A nanosheet of TlF was studied in DFT-LDA, where its average in-plane Young's modulus Y_2D equals 25.84 N/m.